Computed values

Crystal & System & Functional & Remark & log10 A (s⁻¹), reaction from the adsorbed state, 250 °C & log10(k/s⁻¹) from the adsorbed state at 250 °C \\
\hline
a-SiO₂ with a surface OH coverage of 4.1 per nm² & reaction O-[C3H9Si]* + Hf(OiPr)4 → O-Hf(OiPr)3* + [C3H9Si]OiPr (Hf(OiPr)4 = tetraisopropoxohafnium) at a full inhibitor layer of (dimethylamino)trimethylsilane (bound by SiMe3(NMe2) + H* → SiC3H9* + C2H7N; 2.8 per nm²), 1.45 nm² surface unit cell, gas-phase pressure of 10 Pa & transition-state theory on r2SCAN+rVV10 & not checked against measurements; an unconfirmed saddle; one patch of a glass that a learned potential made; the slab has a lower form; with estimated vibrations & 9.6 & -10.2 \\
O-precovered Ru(0001) (θ = 0.25 ML, hcp hollows, 2×2 structure) & reaction Hf(NMe2)4 → Hf(NMe2)3* + NMe2* (Hf(NMe2)4 = tetrakis(dimethylamido)hafnium), 1.01 nm² surface unit cell, gas-phase pressure of 10 Pa & transition-state theory on r2SCAN+rVV10 & this method missed its lab check on sticking probabilities; crowded by its periodic images; the saddle may be that of another motion & 13.4 & 9.8 \\